Calculated properties

crystal	system	method	remark	average energy of the majority-spin V d-derived valence-band level, referenced to the valence band maximum [eV]	bottom of the majority-spin V d level in the valence band (above the valence band edge) [eV]	highest energy of the majority-spin V d-derived level in the valence band, above the VBM [eV]	filling fraction of the majority-spin V d level lying in the VB [%]	share on V of the majority-spin V d level in the valence band [%]
1.56 at.% V-substituted Ge (Fd-3m, impurity density 6.8×10²⁰ cm⁻³)	periodic array of neutral dopants, at the undoped r2SCAN lattice, no spin-orbit coupling, conduction band edge taken at L	DFT-r2SCAN	not checked against measurements	-0.62	-1.19	-0.47	100	59